r2SCAN-D4/SMD//B3LYP-D4 predicts that the aqueous cleavage of the Si-Si bond of SiH(OH)-Si on an edge of a ten-atom silicon cage capped with H, as on a (100) face (a cluster model of silicon), by water (helped by NH3) (3 additional explicit waters, etchant concentration 1 mol/L, associative mechanism, alternative to the lowest-energy path located) (remark: this method missed its lab check; the vibrations don't confirm a saddle) has an overall free-energy barrier ΔG‡ (25 °C, largest climb from the reactants or any earlier minimum) of 52.8 kJ/mol. RPBE on rescaled rev-vdW-DF2 geometries predicts that a single Zr-for-Ti substitution 0.2 Å under the mixed Si–Ti termination of Ti5Si3(0001) (remark: the same calculation in rev-vdW-DF2 missed its lab check on pure metals) has a substitution energy E_sub (Zr on the Ti site, elemental solid reference states) of -0.12 eV and a segregation energy relative to the equivalent site 5.1 Å below the surface (negative if this site is favored) of -0.01 eV. TASK on r2SCAN geometries gives heavily beryllium-doped silicon (Fd-3m, 3.12% of sites substituted, 1.5×10²¹ cm⁻³) (periodic dopants in the neutral charge state, lattice vectors of the r2SCAN-relaxed undoped host, spin-orbit effects omitted) (remark: not checked against measurements) an energy of the VBM above the Fermi level for the undoped host at the same hole concentration, assuming rigid bands of 0.673 eV and a rigid-band density of states at the Fermi level of the undoped host at the same hole concentration of 7.9e+21 per eV per cm³. HSE06 on r2SCAN geometries predicts that a Ga atom (bonded to 4 O; 2.96 Å from the defect) at an O vacancy holding one H (charge +1; as H on metal; the missing O was bonded to 1 Ga and 3 Zn; nearest metals Zn at 2.0 Å, Zn at 2.0 Å, Ga at 2.1 Å, Zn at 2.1 Å and Ga at 3.2 Å) in amorphous Ga-Zn oxide (Ga:Zn = 1:1) (remark: such values missed their lab check; a learned potential made the glass; the sign means little, as η is near 1) has a quadrupole interaction constant C_Q of the ⁷¹Ga nucleus of 5.2 MHz.